{"formula": "thorium tritelluride (ThTe3)", "sg": "Cmcm, orthorhombic", "xc": "r2SCAN+rVV10, from the Fermi surface", "mean plasma frequency [eV]": 4.87}
{"formula": "CaRe2Si2", "sg": "I4/mmm, tetragonal", "xc": "PBEsol, from the Fermi surface", "mean plasma frequency [eV]": 4.24}
{"formula": "ZrRhPb", "sg": "P-62m", "xc": "r2SCAN+rVV10, from the Fermi surface", "mean plasma frequency [eV]": 2.66}
{"formula": "Fe3RuN", "sg": "Pm-3m", "xc": "r2SCAN, from the Fermi surface", "mean plasma frequency [eV]": 3.41}
{"formula": "RhPdH4", "sg": "P4/mmm", "xc": "r2SCAN, from the Fermi surface", "mean plasma frequency [eV]": 5.35}
{"formula": "Ca3Sn2Ge3", "sg": "Cmcm, orthorhombic", "xc": "r2SCAN+rVV10, from the Fermi surface", "mean plasma frequency [eV]": 4.21}
{"formula": "Ti2Os", "sg": "P-3m1, trigonal", "xc": "r2SCAN, from the Fermi surface", "mean plasma frequency [eV]": 3.96}
{"formula": "BaPd2Bi2", "sg": "P4/nmm", "xc": "r2SCAN, from the Fermi surface", "mean plasma frequency [eV]": 3.94}
{"formula": "BaLaPd2P2", "sg": "P21, monoclinic", "xc": "r2SCAN, from the Fermi surface", "mean plasma frequency [eV]": 2.17}
{"formula": "CsNaNi4As4", "sg": "P4/mmm, tetragonal", "xc": "r2SCAN, from the Fermi surface", "mean plasma frequency [eV]": 4.25}
{"formula": "TiFeCo2", "sg": "Fm-3m, cubic", "xc": "r2SCAN, from the Fermi surface", "mean plasma frequency [eV]": 4.52}
{"formula": "cubic CaAuBi", "xc": "r2SCAN, from the Fermi surface", "mean plasma frequency [eV]": 1.76}
{"formula": "ZrCl", "sg": "R-3m", "xc": "r2SCAN, from the Fermi surface", "mean plasma frequency [eV]": 0.97}
{"formula": "NaMo6S8", "sg": "P-3, trigonal", "xc": "r2SCAN, from the Fermi surface", "mean plasma frequency [eV]": 1.72}
{"formula": "Zr3Cu3Sb4", "sg": "I-43d, cubic", "xc": "r2SCAN, from the Fermi surface", "mean plasma frequency [eV]": 2.16}
{"formula": "In3Hf2NCl2", "sg": "P-3m1", "xc": "r2SCAN+rVV10, from the Fermi surface", "mean plasma frequency [eV]": 5.58}
{"formula": "KAg4As2", "sg": "R-3m", "xc": "r2SCAN+rVV10, from the Fermi surface", "mean plasma frequency [eV]": 3.64}
{"formula": "YAuGe", "sg": "P-6m2, hexagonal", "xc": "r2SCAN, from the Fermi surface", "mean plasma frequency [eV]": 1.66}
{"formula": "Ti4AlSi7", "sg": "I-4m2, tetragonal", "xc": "r2SCAN, from the Fermi surface", "mean plasma frequency [eV]": 2.52}
{"formula": "Na6SnAs", "sg": "P321", "xc": "r2SCAN, from the Fermi surface", "mean plasma frequency [eV]": 2.13}
{"formula": "Li4B3C", "sg": "P-3m1", "xc": "r2SCAN+rVV10, from the Fermi surface", "mean plasma frequency [eV]": 5.75}
{"formula": "Ca3HgGe", "sg": "P4/nmm, tetragonal", "xc": "r2SCAN, from the Fermi surface", "mean plasma frequency [eV]": 3.44}
{"formula": "tetragonal MnFeAs", "xc": "r2SCAN, from the Fermi surface", "mean plasma frequency [eV]": 0.87}
{"formula": "LiPt2Sb", "sg": "Fm-3m, cubic", "xc": "r2SCAN, from the Fermi surface", "mean plasma frequency [eV]": 6.47}
{"formula": "Sr3Ge3H2", "sg": "C2/m, monoclinic", "xc": "r2SCAN+rVV10, from the Fermi surface", "mean plasma frequency [eV]": 1.89}
{"formula": "Ta3Au7Cd6", "sg": "P4/mmm, tetragonal", "xc": "r2SCAN+rVV10, from the Fermi surface", "mean plasma frequency [eV]": 5.33}
{"formula": "Ti36Al20N21", "sg": "P3m1, trigonal", "xc": "r2SCAN, from the Fermi surface", "mean plasma frequency [eV]": 3.11}
{"formula": "Sr5HgGe2", "sg": "I4/mcm", "xc": "PBE, from the Fermi surface", "mean plasma frequency [eV]": 1.36}
{"formula": "LaZrOS2", "sg": "Pnma", "xc": "r2SCAN+rVV10, from the Fermi surface", "mean plasma frequency [eV]": 1.66}
{"formula": "MoPoTe2", "sg": "Pmm2, orthorhombic", "xc": "r2SCAN+rVV10, from the Fermi surface", "mean plasma frequency [eV]": 4.29}
{"formula": "trisodium nitride (Na3N)", "sg": "Pm-3m, cubic", "xc": "r2SCAN+rVV10, from the Fermi surface", "mean plasma frequency [eV]": 0.56}
{"formula": "MnCo2B4", "sg": "Immm, orthorhombic", "xc": "r2SCAN, from the Fermi surface", "mean plasma frequency [eV]": 2.84}